Relaxed structures from a DFT study of Ga on Al's site next to Y on Al's site in Al2O3 (R-3c)

They can include metastable forms and reference structures, such as a clean host or a free molecule. Learned potentials proposed many of the starting structures, and made any amorphous part.

A periodic cell (Al74GaO114Y, charge +1, net moment 1 μB), relaxed in HSE06:
190
Lattice="4.7529 10.9763 -4.3267 7.1293 -9.6043 -4.3267 -11.8822 -1.372 -4.3267" pbc="T T T"
O -0.726 -1.48 -11.907
O 1.647 0.117 -11.906
O -0.92 1.375 -11.91
Al -0.005 0.004 -11.067
Al -0.002 -2.743 -10.58
Al -2.372 1.376 -10.573
Al 2.368 1.38 -10.578
O 0.719 -1.263 -9.752
O -1.465 -0.018 -9.757
O 3.123 2.856 -9.758
O -1.645 -5.367 -9.721
O -3.832 -4.109 -9.725
O 0.907 -4.109 -9.73
O -1.648 -2.854 -9.735
O 3.106 -2.844 -9.725
O -4.031 -1.259 -9.737
O 5.475 -1.252 -9.732
O 3.299 0.006 -9.744
O -4.024 1.259 -9.735
O 0.719 1.255 -9.747
O 5.485 1.261 -9.747
O -1.648 2.859 -9.736
O -3.829 4.116 -9.732
O 0.927 4.108 -9.739
O -1.656 5.385 -9.745
Al -4.757 -5.479 -8.884
Al -0.005 -5.487 -8.887
Al -2.383 -1.38 -8.901
Al 2.36 -1.359 -8.937
Al 7.135 -1.329 -8.899
Al -4.748 2.747 -8.894
Al -0.002 2.742 -8.864
Al 4.761 2.746 -8.905
Al -2.372 6.858 -8.89
Al -4.754 -8.224 -8.398
Al -2.384 -4.12 -8.407
Al 2.346 -4.119 -8.419
Al -4.745 0.01 -8.419
Al -0.022 -0.013 -8.439
Al 4.775 0 -8.443
Al 9.513 0.008 -8.413
Al -2.368 4.125 -8.413
Al 2.388 4.114 -8.428
Al -4.755 8.231 -8.397
O -0.926 -9.602 -7.585
O -3.104 -8.343 -7.583
O -0.735 -6.754 -7.58
O -5.485 -6.748 -7.572
O -3.303 -5.491 -7.571
O 1.442 -5.492 -7.568
O -5.486 -4.23 -7.573
O -0.74 -4.24 -7.567
O 4.007 -4.216 -7.567
O 1.623 -2.654 -7.584
O -3.103 -2.638 -7.571
O 6.401 -2.615 -7.565
O -5.653 -1.376 -7.562
O -0.925 -1.385 -7.574
O 3.843 -1.369 -7.561
O 8.589 -1.353 -7.565
O 1.651 -0.151 -7.613
O -3.115 -0.129 -7.578
O 6.405 -0.105 -7.576
O -0.786 1.439 -7.625
O -5.487 1.485 -7.579
O 4.064 1.477 -7.597
O 8.783 1.489 -7.578
O -3.318 2.748 -7.585
O 1.525 2.691 -7.639
O 6.213 2.745 -7.567
O -5.48 4.007 -7.563
O 4.032 4.003 -7.571
O 8.782 4.005 -7.571
O -0.718 4.062 -7.608
O -7.849 5.609 -7.567
O -3.105 5.605 -7.565
O 1.662 5.614 -7.584
O -5.669 6.861 -7.561
O -0.927 6.883 -7.577
O -3.106 8.125 -7.571
Al 2.442 1.331 -6.829
Al -2.436 1.357 -6.764
Al 0.011 5.541 -6.755
Al -7.127 -6.863 -6.723
Al -2.381 -6.861 -6.732
Al 2.356 -6.861 -6.715
Al -4.741 -2.759 -6.726
Al -0.037 -2.773 -6.73
Al 4.769 -2.755 -6.715
Al 9.518 -2.713 -6.716
Al -7.11 1.392 -6.714
Al 7.139 1.375 -6.735
Al -4.756 5.492 -6.728
Al 4.759 5.49 -6.728
Al -2.378 9.611 -6.744
Al 2.378 -9.592 -6.253
Al 2.32 -1.487 -6.312
Al -2.377 -1.373 -6.254
Al 7.143 -1.371 -6.256
Al 4.766 2.755 -6.252
Al -2.376 6.864 -6.25
Al -4.754 -5.499 -6.241
Al -0.007 -5.501 -6.248
Al 4.722 -5.492 -6.239
Al -7.121 -1.388 -6.22
Al -4.757 2.746 -6.244
Al -9.52 2.789 -6.227
Al 7.136 6.846 -6.243
Al 2.378 6.882 -6.249
Y 0.04 2.684 -5.92
O 3.277 -0.036 -5.627
O 3.1 -8.119 -5.401
O 0.92 -6.863 -5.408
O 5.668 -6.858 -5.419
O -1.649 -5.603 -5.411
O 3.094 -5.601 -5.393
O 7.843 -5.592 -5.404
O -8.77 -4.009 -5.407
O -4.028 -4.009 -5.409
O 0.722 -4.032 -5.402
O 5.479 -4.014 -5.416
O 3.294 -2.768 -5.416
O -6.206 -2.748 -5.41
O -1.461 -2.749 -5.407
O 0.73 -1.557 -5.403
O -8.775 -1.485 -5.411
O -4.023 -1.491 -5.408
O 5.497 -1.5 -5.402
O -6.424 0.108 -5.405
O -1.619 0.129 -5.422
O 1.211 0.996 -5.379
O -3.901 1.318 -5.428
O -8.608 1.369 -5.449
O 5.674 1.367 -5.407
O -6.412 2.631 -5.409
O -1.949 2.642 -5.381
O 3.091 2.636 -5.431
O -4.067 4.25 -5.398
O 5.484 4.231 -5.403
O 0.873 4.491 -5.374
O -1.448 5.489 -5.41
O 3.341 5.533 -5.404
O 0.721 6.846 -5.424
O 5.499 6.756 -5.399
O 3.11 8.361 -5.409
O 0.93 9.633 -5.41
Al 4.747 -8.23 -4.563
Al -2.381 -4.122 -4.568
Al 2.371 -4.132 -4.556
Al -9.507 0.001 -4.564
Al -4.778 -0.02 -4.569
Al 4.753 8.231 -4.56
Al 0 -0.124 -4.526
Al 4.853 -0.028 -4.526
Al -2.442 4.168 -4.539
Al 2.456 4.2 -4.55
Al 2.38 -6.864 -4.077
Al 0.005 -2.793 -4.081
Al 4.748 -2.762 -4.079
Al -4.744 -2.74 -4.089
Al -7.132 1.374 -4.08
Al -2.438 1.381 -4.089
Al 4.783 5.512 -4.084
Al 0.03 5.554 -4.081
Ga 2.373 1.416 -3.891
O -3.096 -2.845 -3.254
O -5.481 -1.26 -3.251
O 4.025 -1.256 -3.26
O 4.089 1.241 -3.256
O -0.688 1.302 -3.346
O 1.565 2.95 -3.278
O -0.919 4.117 -3.295
O 1.651 -5.385 -3.236
O -0.919 -4.122 -3.24
O 3.831 -4.122 -3.243
O 1.652 -2.874 -3.238
O -0.725 -1.278 -3.239
O 1.449 -0.078 -3.18
O -3.298 0.002 -3.248
O -5.488 1.258 -3.241
O -3.133 2.865 -3.203
O 3.833 4.12 -3.249
O 1.672 5.424 -3.205
Al -2.382 -1.367 -2.401
Al 2.393 -1.419 -2.37
Al -0.045 2.768 -2.371
Al 0.016 -0.02 -1.889
O 0.927 -1.386 -1.058
O -1.638 -0.091 -1.102
O 0.729 1.492 -1.106

A periodic cell (Al74GaO114Y), relaxed in HSE06:
190
Lattice="4.7529 10.9763 -4.3267 7.1293 -9.6043 -4.3267 -11.8822 -1.372 -4.3267" pbc="T T T"
O -0.734 -1.489 -11.912
O 1.651 0.114 -11.888
O -0.903 1.371 -11.885
Al 0.001 -0.021 -11.068
Al -0.011 -2.763 -10.593
Al -2.372 1.378 -10.579
Al 2.376 1.372 -10.578
O 0.705 -1.285 -9.782
O 5.512 1.253 -9.783
O 0.91 4.147 -9.783
O -1.651 -5.379 -9.731
O -3.833 -4.119 -9.743
O 0.914 -4.129 -9.741
O -1.655 -2.865 -9.742
O 3.099 -2.867 -9.738
O -4.02 -1.266 -9.744
O 5.491 -1.263 -9.741
O -1.464 -0.008 -9.741
O 3.28 0.017 -9.673
O -4.008 1.261 -9.725
O 0.751 1.267 -9.673
O 3.098 2.832 -9.673
O -1.657 2.865 -9.738
O -3.833 4.12 -9.73
O -1.657 5.388 -9.741
Al -4.753 -5.487 -8.9
Al -0.006 -5.494 -8.894
Al -2.398 -1.394 -8.898
Al 2.341 -1.43 -8.901
Al 7.158 -1.38 -8.898
Al -4.74 2.743 -8.884
Al 4.82 2.743 -8.901
Al -0.033 2.803 -8.901
Al -2.379 6.868 -8.894
Al -4.752 -8.228 -8.409
Al 2.375 -4.159 -8.41
Al -2.38 -4.12 -8.42
Al -4.753 0 -8.412
Al -0.078 -0.041 -8.444
Al 4.826 -0.047 -8.444
Al 9.51 -0.001 -8.42
Al -2.414 4.138 -8.41
Al 2.38 4.203 -8.444
Al -4.758 8.231 -8.409
O -0.925 -9.604 -7.561
O -3.103 -8.348 -7.561
O -0.738 -6.763 -7.558
O -5.484 -6.743 -7.577
O -3.3 -5.48 -7.585
O 1.447 -5.516 -7.573
O -5.483 -4.228 -7.575
O -0.734 -4.243 -7.573
O 4.027 -4.233 -7.57
O 1.653 -2.737 -7.552
O -3.119 -2.643 -7.581
O 6.404 -2.634 -7.576
O -5.662 -1.381 -7.573
O -0.963 -1.405 -7.583
O 3.824 -1.372 -7.572
O 8.601 -1.38 -7.581
O 1.488 -0.393 -7.609
O -3.107 -0.113 -7.576
O 6.45 -0.131 -7.584
O -5.478 1.487 -7.568
O -0.724 1.49 -7.572
O 4.348 1.485 -7.609
O 8.794 1.486 -7.573
O -3.304 2.745 -7.57
O 6.296 2.801 -7.552
O 1.291 3.023 -7.609
O -5.477 4.006 -7.565
O 4.028 3.998 -7.572
O 8.806 4.012 -7.573
O -0.821 4.053 -7.552
O -7.856 5.598 -7.575
O -3.125 5.62 -7.573
O 1.641 5.652 -7.584
O -5.678 6.855 -7.577
O -0.932 6.873 -7.573
O -3.112 8.137 -7.558
Y 2.376 1.372 -7.02
Al -7.123 -6.853 -6.727
Al -2.396 -6.852 -6.742
Al 2.379 -6.87 -6.728
Al -0.01 -2.761 -6.735
Al -4.755 -2.744 -6.734
Al 4.758 -2.748 -6.73
Al 9.507 -2.746 -6.734
Al -7.122 1.381 -6.722
Al -2.383 1.369 -6.73
Al 7.148 1.372 -6.736
Al -4.763 5.49 -6.727
Al -0.011 5.505 -6.735
Al 4.753 5.495 -6.73
Al -2.36 9.616 -6.742
Al 2.398 -9.604 -6.266
Al -4.765 -5.469 -6.266
Al 0.003 -5.495 -6.253
Al -2.386 -1.375 -6.257
Al 7.136 -1.378 -6.257
Al -2.384 6.861 -6.253
Al 2.378 6.869 -6.257
Al 4.753 -5.489 -6.246
Al 2.36 -1.455 -6.227
Al -7.125 -1.374 -6.243
Al -9.508 2.749 -6.243
Al -4.754 2.744 -6.246
Al -0.064 2.799 -6.227
Al 4.832 2.771 -6.227
Al 7.129 6.861 -6.246
O 3.118 -8.12 -5.415
O 0.933 -6.859 -5.412
O 5.677 -6.859 -5.402
O -1.652 -5.589 -5.414
O 3.108 -5.601 -5.404
O 7.856 -5.598 -5.397
O -8.781 -4.002 -5.402
O -4.031 -3.995 -5.415
O 0.719 -4.02 -5.398
O 5.483 -4.009 -5.409
O 3.305 -2.779 -5.399
O -6.21 -2.742 -5.404
O -1.463 -2.746 -5.418
O -8.78 -1.482 -5.405
O -4.028 -1.482 -5.416
O 0.71 -1.508 -5.396
O 5.49 -1.496 -5.412
O 3.127 0 -5.372
O -6.401 0.111 -5.397
O -1.665 0.109 -5.412
O -8.586 1.37 -5.405
O -3.837 1.371 -5.409
O 0.812 1.407 -5.372
O 5.703 1.369 -5.396
O -6.403 2.629 -5.402
O -1.683 2.643 -5.399
O 3.188 2.709 -5.372
O -4.028 4.225 -5.403
O 0.715 4.255 -5.396
O 5.506 4.252 -5.399
O -1.465 5.503 -5.398
O 3.303 5.503 -5.412
O 0.73 6.756 -5.418
O 5.482 6.753 -5.409
O 3.106 8.345 -5.416
O 0.932 9.604 -5.416
Al 4.76 -8.235 -4.567
Al -2.385 -4.087 -4.572
Al 2.368 -4.127 -4.557
Al -9.506 0 -4.568
Al -4.752 -0.001 -4.573
Al -0.027 -0.003 -4.56
Al 4.768 -0.021 -4.56
Al -2.382 4.128 -4.557
Al 2.386 4.14 -4.56
Al 4.751 8.231 -4.573
Al 2.414 -6.839 -4.083
Al 4.75 -2.753 -4.082
Al -4.755 -2.74 -4.094
Al -0.001 -2.745 -4.086
Al -7.126 1.369 -4.082
Al -2.384 1.378 -4.082
Ga 2.376 1.372 -4.072
Al -0.001 5.489 -4.085
Al 4.761 5.491 -4.082
O -3.106 -2.838 -3.254
O -5.473 -1.263 -3.259
O 1.652 -5.372 -3.243
O -0.922 -4.113 -3.249
O 3.831 -4.121 -3.239
O 1.649 -2.86 -3.241
O -0.742 -1.267 -3.246
O 4.037 -1.276 -3.223
O -3.297 0.002 -3.248
O 1.417 -0.046 -3.223
O -5.475 1.26 -3.25
O -0.748 1.258 -3.223
O 4.083 1.25 -3.223
O -3.108 2.859 -3.239
O 1.628 2.911 -3.223
O -0.926 4.118 -3.241
O 3.839 4.134 -3.223
O 1.65 5.392 -3.246
Al -2.376 -1.37 -2.407
Al 2.38 -1.384 -2.396
Al -0.013 2.746 -2.396
Al -0.004 -0.004 -1.917
O 0.919 -1.373 -1.071
O -1.646 -0.112 -1.077
O 0.729 1.484 -1.078

A periodic cell (Al74GaO114Y, charge -2), relaxed in HSE06:
190
Lattice="4.7529 10.9763 -4.3267 7.1293 -9.6043 -4.3267 -11.8822 -1.372 -4.3267" pbc="T T T"
O -0.74 -1.483 -11.903
O 1.649 0.114 -11.903
O -0.916 1.371 -11.9
Al 0.003 -0.01 -11.065
Al 0 -2.752 -10.589
Al -2.375 1.371 -10.582
Al 2.376 1.372 -10.585
O -4.008 -1.264 -9.752
O 0.712 -1.282 -9.789
O 5.506 1.258 -9.789
O 0.909 4.14 -9.789
O -1.654 -5.36 -9.711
O -3.817 -4.111 -9.732
O 0.914 -4.124 -9.736
O -1.646 -2.852 -9.737
O 3.1 -2.866 -9.749
O 5.489 -1.261 -9.747
O -1.461 -0.007 -9.747
O 3.3 -0.002 -9.745
O -4.007 1.264 -9.729
O 0.724 1.259 -9.745
O -1.656 2.864 -9.749
O 3.104 2.859 -9.745
O -3.82 4.124 -9.731
O -1.653 5.387 -9.736
Al -4.751 -5.478 -8.889
Al -0.001 -5.494 -8.894
Al -2.383 -1.376 -8.896
Al 2.36 -1.4 -8.92
Al 7.136 -1.375 -8.896
Al 4.785 2.744 -8.921
Al -4.736 2.751 -8.894
Al -0.017 2.772 -8.921
Al -2.382 6.863 -8.894
Al -4.752 -8.221 -8.415
Al -2.37 -4.12 -8.413
Al 2.373 -4.138 -8.41
Al -4.747 0.009 -8.418
Al -0.034 -0.011 -8.431
Al 4.779 -0.024 -8.431
Al 9.505 0.008 -8.414
Al -2.395 4.129 -8.41
Al 2.383 4.151 -8.431
Al -4.764 8.228 -8.415
O 1.573 -0.302 -7.675
O 4.227 1.514 -7.675
O 1.327 2.904 -7.675
O -0.924 -9.605 -7.576
O -3.103 -8.346 -7.576
O -0.732 -6.753 -7.573
O -5.486 -6.749 -7.564
O -3.292 -5.479 -7.576
O 1.451 -5.501 -7.571
O -5.472 -4.247 -7.564
O -0.725 -4.232 -7.571
O 4.025 -4.236 -7.578
O 1.649 -2.704 -7.566
O -3.1 -2.646 -7.573
O 6.407 -2.636 -7.58
O -5.588 -1.417 -7.58
O -0.947 -1.384 -7.582
O 3.848 -1.409 -7.617
O 8.594 -1.361 -7.573
O -3.111 -0.115 -7.58
O 6.424 -0.127 -7.582
O -5.468 1.501 -7.574
O -0.769 1.487 -7.617
O 8.779 1.489 -7.571
O -3.306 2.748 -7.578
O 6.269 2.78 -7.566
O -5.465 4.018 -7.565
O -0.79 4.04 -7.566
O 4.048 4.038 -7.617
O 8.791 4.007 -7.571
O -7.845 5.617 -7.564
O -3.114 5.61 -7.571
O 1.65 5.627 -7.582
O -5.672 6.856 -7.564
O -0.927 6.859 -7.571
O -3.107 8.126 -7.573
Ga 2.376 1.372 -6.966
Al -7.124 -6.861 -6.725
Al -2.387 -6.858 -6.738
Al 2.372 -6.865 -6.725
Al -4.738 -2.769 -6.723
Al 4.761 -2.752 -6.725
Al 0 -2.744 -6.733
Al 9.519 -2.718 -6.723
Al -7.117 1.385 -6.73
Al -2.388 1.368 -6.725
Al 7.128 1.372 -6.733
Al -4.755 5.494 -6.725
Al 0 5.487 -6.733
Al 4.755 5.5 -6.725
Al -2.37 9.612 -6.738
Al 2.383 -9.6 -6.262
Al -4.761 -5.484 -6.262
Al -0.002 -5.49 -6.255
Al 4.748 -5.49 -6.25
Al -2.398 -1.388 -6.26
Al 2.392 -1.413 -6.263
Al 7.153 -1.383 -6.26
Al -4.753 2.749 -6.25
Al -0.044 2.75 -6.263
Al 4.779 2.779 -6.263
Al -2.378 6.863 -6.255
Al 2.373 6.887 -6.26
Al 7.132 6.858 -6.25
Al -7.107 -1.375 -6.226
Al -9.515 2.765 -6.226
O 3.114 -8.122 -5.41
O 0.931 -6.859 -5.422
O 5.669 -6.847 -5.39
O -1.653 -5.591 -5.421
O 3.105 -5.614 -5.405
O 7.85 -5.579 -5.364
O -8.788 -4.015 -5.39
O -4.025 -4.009 -5.41
O 0.721 -4.022 -5.402
O 5.493 -4.03 -5.407
O -1.468 -2.758 -5.425
O 3.316 -2.835 -5.428
O -6.193 -2.748 -5.385
O 5.56 -1.555 -5.392
O -8.784 -1.487 -5.407
O -4.029 -1.499 -5.405
O 0.702 -1.508 -5.415
O -6.381 0.107 -5.364
O -1.75 0.078 -5.392
O -8.58 1.369 -5.407
O -3.861 1.373 -5.408
O 5.707 1.362 -5.415
O -6.388 2.63 -5.39
O -1.738 2.662 -5.428
O -4.039 4.234 -5.405
O 0.719 4.262 -5.415
O 5.55 4.29 -5.428
O -1.468 5.503 -5.402
O 3.318 5.593 -5.392
O 0.721 6.766 -5.425
O 5.495 6.773 -5.407
O 3.092 8.355 -5.405
O 0.916 9.606 -5.41
O 3.325 -0.316 -5.278
O 0.44 1.393 -5.279
O 3.363 3.038 -5.278
Al 4.757 -8.23 -4.567
Al -2.378 -4.109 -4.57
Al 2.373 -4.134 -4.567
Al -9.506 0 -4.578
Al -4.746 -0.007 -4.562
Al -2.392 4.128 -4.567
Al 4.742 8.23 -4.562
Al -0.13 -0.064 -4.523
Al 4.873 -0.08 -4.523
Al 2.385 4.26 -4.523
Y 2.376 1.372 -4.362
Al 2.396 -6.851 -4.083
Al 0.005 -2.754 -4.091
Al 4.747 -2.771 -4.082
Al -4.76 -2.748 -4.087
Al -7.121 1.365 -4.088
Al -2.397 1.39 -4.082
Al -0.012 5.489 -4.091
Al 4.778 5.497 -4.082
O 1.655 -5.372 -3.251
O -0.921 -4.109 -3.254
O -0.81 -1.313 -3.254
O 1.643 5.474 -3.254
O 3.835 -4.137 -3.238
O -3.119 -2.853 -3.246
O 1.657 -2.876 -3.247
O -5.476 -1.271 -3.25
O 1.31 -0.16 -3.183
O -3.319 0.002 -3.238
O 4.236 1.215 -3.183
O -5.479 1.265 -3.238
O -3.124 2.863 -3.238
O 1.582 3.061 -3.183
O -0.943 4.119 -3.247
O 4.093 -1.337 -3.134
O -0.828 1.239 -3.134
O 3.863 4.214 -3.134
Al -2.406 -1.373 -2.396
Al 2.38 -1.39 -2.404
Al -0.018 2.749 -2.404
Al -0.014 -0.018 -1.9
O -1.661 -0.123 -1.058
O 0.727 1.49 -1.08
O 0.906 -1.388 -1.038

A periodic cell (Al74GaO114Y, charge +1, net moment 1 μB), relaxed in DD-r2SCAN (32.2% exact exchange):
190
Lattice="4.7188 10.8976 -4.2966 7.0782 -9.5354 -4.2966 -11.797 -1.3622 -4.2966" pbc="T T T"
O -0.72 -1.469 -11.823
O 1.634 0.115 -11.823
O -0.912 1.365 -11.827
Al -0.004 0.003 -10.987
Al -0.001 -2.724 -10.506
Al -2.354 1.365 -10.5
Al 2.351 1.369 -10.504
O -1.633 -5.33 -9.653
O -3.806 -4.079 -9.657
O 0.898 -4.083 -9.663
O -1.636 -2.834 -9.667
O 3.083 -2.83 -9.664
O -4.001 -1.252 -9.668
O 0.717 -1.256 -9.683
O 5.437 -1.245 -9.666
O -1.454 -0.018 -9.688
O 3.274 0.004 -9.676
O -3.994 1.249 -9.667
O 0.715 1.246 -9.676
O 5.445 1.25 -9.677
O -1.635 2.837 -9.667
O 3.1 2.833 -9.687
O -3.802 4.085 -9.665
O 0.92 4.077 -9.67
O -1.643 5.346 -9.677
Al 2.35 -1.355 -8.875
Al -4.723 -5.44 -8.822
Al -0.006 -5.449 -8.825
Al -2.364 -1.371 -8.837
Al 7.083 -1.319 -8.836
Al -4.714 2.727 -8.831
Al -0.003 2.722 -8.794
Al 4.727 2.723 -8.84
Al -2.354 6.807 -8.827
Al 2.327 -4.094 -8.363
Al -4.706 0.012 -8.36
Al -0.019 -0.015 -8.38
Al 4.736 -0.009 -8.382
Al 9.445 0.007 -8.355
Al -2.351 4.093 -8.354
Al 2.37 4.085 -8.369
Al -4.72 -8.166 -8.34
Al -2.367 -4.092 -8.349
Al -4.72 8.171 -8.339
O 1.642 -0.151 -7.558
O -0.778 1.426 -7.567
O 1.513 2.676 -7.581
O -0.714 4.031 -7.552
O -0.919 -9.534 -7.531
O -3.083 -8.283 -7.53
O -5.446 -6.7 -7.52
O -0.731 -6.708 -7.527
O -3.279 -5.453 -7.518
O 1.432 -5.455 -7.515
O -5.447 -4.199 -7.521
O -0.736 -4.211 -7.514
O 3.977 -4.189 -7.516
O -3.08 -2.62 -7.517
O 1.607 -2.642 -7.535
O 6.355 -2.597 -7.513
O -5.607 -1.365 -7.504
O -0.916 -1.376 -7.521
O 3.809 -1.369 -7.515
O 8.528 -1.343 -7.512
O -3.09 -0.128 -7.524
O 6.357 -0.105 -7.523
O -5.449 1.473 -7.525
O 4.032 1.459 -7.537
O 8.721 1.477 -7.524
O -3.295 2.726 -7.533
O 6.168 2.722 -7.513
O -5.441 3.978 -7.511
O 4.002 3.972 -7.517
O 8.719 3.976 -7.518
O -7.793 5.568 -7.514
O -3.083 5.562 -7.514
O 1.651 5.575 -7.532
O -5.628 6.811 -7.509
O -0.918 6.832 -7.524
O -3.084 8.066 -7.519
Al 2.416 1.327 -6.784
Al -7.076 -6.815 -6.674
Al -2.364 -6.814 -6.683
Al 2.339 -6.814 -6.666
Al -0.037 -2.756 -6.683
Al -4.704 -2.742 -6.676
Al 4.731 -2.734 -6.675
Al 9.45 -2.692 -6.668
Al -2.417 1.348 -6.716
Al -7.06 1.381 -6.666
Al 7.088 1.363 -6.687
Al 4.725 5.449 -6.68
Al -4.721 5.451 -6.682
Al 0.013 5.499 -6.708
Al -2.361 9.541 -6.694
Al 2.305 -1.485 -6.281
Al 2.36 -9.525 -6.209
Al -4.72 -5.461 -6.198
Al -0.007 -5.465 -6.205
Al 4.687 -5.453 -6.197
Al -7.069 -1.379 -6.17
Al -2.358 -1.363 -6.21
Al 7.091 -1.362 -6.213
Al -4.723 2.724 -6.201
Al 4.731 2.733 -6.206
Al -9.452 2.77 -6.185
Al -2.358 6.813 -6.208
Al 2.362 6.833 -6.206
Al 7.085 6.797 -6.2
Y 0.04 2.66 -5.855
O 3.261 -0.039 -5.576
O 3.078 -8.063 -5.362
O 0.913 -6.816 -5.368
O 5.627 -6.809 -5.382
O -1.636 -5.563 -5.373
O 3.072 -5.562 -5.356
O 7.787 -5.551 -5.367
O -8.706 -3.981 -5.369
O -3.998 -3.983 -5.371
O 0.717 -4.006 -5.365
O 5.441 -3.986 -5.381
O -6.161 -2.729 -5.37
O -1.449 -2.73 -5.369
O 3.269 -2.75 -5.379
O -8.711 -1.474 -5.371
O -3.991 -1.481 -5.368
O 0.731 -1.548 -5.367
O 5.454 -1.484 -5.365
O -6.377 0.106 -5.365
O -1.603 0.128 -5.384
O -3.876 1.305 -5.39
O -8.548 1.357 -5.412
O 5.633 1.355 -5.366
O -6.367 2.611 -5.37
O 3.07 2.617 -5.388
O -4.04 4.216 -5.361
O 5.445 4.198 -5.365
O -1.437 5.448 -5.373
O 3.318 5.494 -5.366
O 5.461 6.708 -5.361
O 0.717 6.8 -5.387
O 3.089 8.301 -5.372
O 0.924 9.564 -5.371
O 1.218 0.981 -5.339
O -1.945 2.623 -5.346
O 0.873 4.465 -5.338
Al 4.714 -8.171 -4.531
Al -2.363 -4.093 -4.535
Al 2.355 -4.104 -4.523
Al 0.008 -0.125 -4.498
Al -9.439 0.001 -4.529
Al -4.743 -0.022 -4.534
Al 4.833 -0.028 -4.477
Al -2.427 4.138 -4.508
Al 2.44 4.173 -4.517
Al 4.72 8.172 -4.527
Al 0.006 -2.773 -4.053
Al -4.709 -2.722 -4.059
Al 4.714 -2.744 -4.055
Al -7.081 1.362 -4.051
Al -2.422 1.37 -4.062
Al 0.03 5.516 -4.055
Al 4.749 5.472 -4.056
Al 2.362 -6.816 -4.048
Ga 2.355 1.41 -3.86
O -0.678 1.297 -3.33
O 1.551 2.929 -3.259
O -0.91 4.085 -3.278
O 1.639 -5.348 -3.213
O -0.91 -4.092 -3.218
O 3.805 -4.093 -3.221
O 1.641 -2.853 -3.215
O -3.072 -2.824 -3.231
O -5.441 -1.253 -3.227
O -0.717 -1.268 -3.218
O 3.999 -1.248 -3.235
O 1.446 -0.076 -3.157
O -3.272 0.001 -3.225
O -5.449 1.248 -3.216
O 4.058 1.231 -3.231
O -3.11 2.842 -3.18
O 3.806 4.089 -3.226
O 1.66 5.387 -3.183
Al -2.363 -1.357 -2.384
Al 2.378 -1.41 -2.352
Al -0.045 2.749 -2.352
Al 0.018 -0.021 -1.878
O 0.921 -1.376 -1.05
O -1.625 -0.089 -1.095
O 0.724 1.48 -1.1
